NiSbAs (space group Pmn2<sub>1</sub>), neutral antisite Sb on the Ni sublattice (SbNi), 24-atom cell by PBEsol -> electronic density of states near the Fermi level (within about 0.4 eV) 0.405 states/eV per atom
Pd<sub>3</sub>PtLa<sub>4</sub> (space group Pmm2) by SOGGA -> electronic density of states near the Fermi level (within about 0.4 eV) 0.740 states/eV per atom
Pt2GeBi (space group Pbcm) by r2SCAN -> electronic density of states near the Fermi level (within about 0.4 eV) 0.428 states/eV per atom
Al<sub>5</sub>Co<sub>4</sub>Rh (space group P4/mmm), Ni substitutional on Rh (NiRh), 1 in 4 by r2SCAN (remark: doubtful) -> electronic density of states near the Fermi level (within about 0.4 eV) 0.294 states/eV per atom, spin polarisation near the Fermi level 31.02 %, total magnetization of the cell 2.616 Bohr magnetons, largest on-site spin moment 0.778 Bohr magnetons
NbPbO<sub>3</sub> (space group Pm-3m) by rSCAN -> electronic density of states near the Fermi level (within about 0.4 eV) 0.356 states/eV per atom
RhNb<sub>3</sub> (space group P4/mmm), neutral Nb-site vacancy (VNb) (next to 8 Nb), 32-atom cell by HSEsol -> electronic density of states near the Fermi level (within about 0.4 eV) 0.673 states/eV per atom
In<sub>2</sub>Hf<sub>6</sub>N (space group Fm-3m), neutral In-site vacancy (VIn), 36-atom cell by HSE12s -> electronic density of states near the Fermi level (within about 0.4 eV) 0.723 states/eV per atom
SnNi<sub>8</sub>La<sub>3</sub> (space group Cm), neutral Ni-site vacancy (VNi) (site 4 of 4), 36-atom cell by PBEsol -> electronic density of states near the Fermi level (within about 0.4 eV) 0.743 states/eV per atom